First-principles data

Bi₂O₆SnZr (No. 146) by MACE-MPA-0+D3(BJ) (machine-learned potential) → compression modulus 71 GPa
AgAu₂In (No. 139) by PBEsol → compression modulus 128 GPa
ordered In₀.₅Al₀.₅P₀.₂₅Sb₀.₇₅ (No. 115) by r2SCAN → compression modulus 54 GPa
ordered Sn₀.₅Ge₀.₂₅Si₀.₂₅ (No. 160) by PET-MAD-S 1.6 (machine-learned potential) → compression modulus 53 GPa
Cl₆CuNa₂Sn (No. 146) by PBEsol → compression modulus 35 GPa
AsBiCd₂Cs₂ (No. 99) by PET-OMAD-S (machine-learned potential) → compression modulus 19 GPa
Hf₂O₈RuTi (No. 12) by PET-OMat-S (machine-learned potential) → compression modulus 213 GPa
Cu₃TaTi₃ (No. 160) by SevenNet-0 (machine-learned potential) → compression modulus 124 GPa
Au₄Co₃IrTe₈ (No. 166) by SevenNet-l3i5 (machine-learned potential) → compression modulus 75 GPa
Ga₄PdSc₅ (No. 123) by r2SCAN → compression modulus 89 GPa
Fe₇InN₂ (No. 225) by PET-OMat-S (machine-learned potential) → compression modulus 178 GPa
In₂Ru (No. 140), using the RuSn₂ cell parameters by HSE06 → compression modulus 68 GPa
Sr2Pb3O8 (C2/m) by MACE-MPA-0 (machine-learned potential) → compression modulus 87 GPa
CoHf₆Se₂ (No. 189) by HSE06 → compression modulus 140 GPa
YScTe (P4/nmm) by PET-MAD-S 1.6 (machine-learned potential) → compression modulus 68 GPa
CuNiTiW (No. 6) by SevenNet-0 (machine-learned potential) (remark: doubtful: it relaxed to a cell whose proportions differ from the given one's by over 8%) → compression modulus 215 GPa
Ag₃Zn₈ (No. 12) by PET-OMat-S (machine-learned potential) → compression modulus 79 GPa
FeNi₁₂Pt₃ (No. 123) by MACE-MPA-0 (machine-learned potential) → compression modulus 213 GPa
V2TaC2 (C2/c), on the lattice of Zr2TaC2 by PET-OMat-S (machine-learned potential) → compression modulus 30 GPa
Se₆Sn₇Te (No. 12) by PET-OMat-S (machine-learned potential) → compression modulus 43 GPa
MnFe3 (Pmma) by MEAM (force field) → compression modulus 157 GPa
ordered Ba₁.₅Sr₁.₅PbSi₀.₅Ge₁.₅ (No. 5) by SevenNet-0 (machine-learned potential) → compression modulus 29 GPa
PSc₃Se₂ (No. 15) by MACE-MPA-0 (machine-learned potential) → compression modulus 75 GPa
CN₂Zn (No. 166) by PET-OMAD-S (machine-learned potential) → compression modulus 118 GPa
TiMoFe (Imma) by SevenNet-0 (machine-learned potential) → compression modulus 177 GPa
Ag₂BaSnZn (No. 44) by PET-MAD-S 1.6 (machine-learned potential) → compression modulus 46 GPa
CaCoH₆Na (No. 216) by PBEsol → compression modulus 47 GPa
Bi₃CuLa₂Rh₄ (No. 115) by r2SCAN → compression modulus 112 GPa
La3ScAl5Ga6 (F222) by MACE-MPA-0 (machine-learned potential) → compression modulus 76 GPa
fergusonite DyNbO₄ by PET-OMat-S (machine-learned potential) → compression modulus 136 GPa
zinc-blende HgSe (No. 216) by PBEsol → compression modulus 52 GPa; vs observed: bulk modulus 48.3 GPa
Cu3IrCd8 (Pm-3m) by PBEsol → compression modulus 76 GPa